crystal, symmetry, system, measured, functional, remark, result
orthorhombic magnesium cadmium zinc oxide MgCd2ZnO4, "Pmmm, orthorhombic", -, -, PBE, -, average DOS within approximately ±0.4 eV of the Fermi level 0.020 states/eV per atom
monoclinic lanthanum ruthenium palladium telluride La7RuPdTe2, "Cm, monoclinic", "neutral V_La (site 7 of 7), 33-atom supercell", -, LDA, "doubtful: the average over energy may be far from the value at the Fermi level itself, and can even change the other way", average DOS within approximately ±0.4 eV of the Fermi level 1.033 states/eV per atom
covellite copper(II) sulfide, -, "neutral V_S (4-fold site), 36-atom supercell", -, r2SCAN, -, average DOS within approximately ±0.4 eV of the Fermi level 0.473 states/eV per atom
monoclinic GeSi7Ta2W2, "Cm, monoclinic", "As_Si (site 5 of 7), As doping level: 14.3%", -, WC, -, average DOS within approximately ±0.4 eV of the Fermi level 0.269 states/eV per atom
Si8C7Ge, Pm, "As substituting for C (site 5 of 7), 14.3% As", -, r2SCAN, -, average DOS within approximately ±0.4 eV of the Fermi level 0.093 states/eV per atom
trigonal niobium molybdenum nitride NbMoN2, "P-3m1, trigonal", "Mn_Mo, substituted fraction x = 1/8", -, PBEsol, -, average DOS within approximately ±0.4 eV of the Fermi level 0.369 states/eV per atom; spin polarisation in the vicinity of the Fermi level 10.93 %; net μ_spin per cell 4.128 μ_B; highest spin moment of any atom 3.631 μ_B
V6HgGe, Pm-3, -, -, revPBE, doubtful, average DOS within approximately ±0.4 eV of the Fermi level 1.380 states/eV per atom
PtSeTe, P3m1, "Sb substituting for Pt, 16.7% Sb", -, PBEsol, -, average DOS within approximately ±0.4 eV of the Fermi level 0.373 states/eV per atom
Nb4CN2, I-4m2, "P substituting for N (site 2 of 2), 1 in 10", -, PBEsol, -, average DOS within approximately ±0.4 eV of the Fermi level 0.467 states/eV per atom
C15 Fe2Hf, -, "neutral Hf_Fe, 24-atom supercell", -, PBE, -, average DOS within approximately ±0.4 eV of the Fermi level 0.837 states/eV per atom; spin polarisation in the vicinity of the Fermi level -5.01 %; net μ_spin per cell 22.03 μ_B; highest spin moment of any atom 1.878 μ_B
cubic manganese ferrite, "Fd-3m, cubic", -, "ordered moment 4.6 μB (spinel, for Mn, 4.2 K, tetrahedral A site, neutron diffraction)", PW91, -, average DOS within approximately ±0.4 eV of the Fermi level 0.702 states/eV per atom; spin polarisation in the vicinity of the Fermi level -68.25 %; highest spin moment of any atom 3.816 μ_B
cubic Co-Al-Fe compound Co4Al3Fe, "Im-3m, cubic", -, -, PW91, -, average DOS within approximately ±0.4 eV of the Fermi level 0.474 states/eV per atom; spin polarisation in the vicinity of the Fermi level 29.25 %; highest spin moment of any atom 2.671 μ_B
VCrCSi, R3m, "Ta substituting for V, 25% Ta", -, PBEsol, -, average DOS within approximately ±0.4 eV of the Fermi level 0.888 states/eV per atom; net μ_spin per cell 0.000 μ_B; highest spin moment of any atom 0.000 μ_B
monoclinic ordered W0.5Mo0.5Si2, "C2/m, monoclinic", "neutral V_Si (next to 3 Mo, 5 Si and 2 W), 36-atom supercell", -, PBEsol, -, average DOS within approximately ±0.4 eV of the Fermi level 0.301 states/eV per atom
Nb2Mo2S5Se3, P3m1, "Sb substituting for Se (site 3 of 3), 11.1% Sb", -, GFN1-xTB (tight binding), -, average DOS within approximately ±0.4 eV of the Fermi level 0.633 states/eV per atom
hexagonal Al-Ir compound Al3Ir, "P6_3/mmc, hexagonal", -, -, r2SCAN, -, average DOS within approximately ±0.4 eV of the Fermi level 0.272 states/eV per atom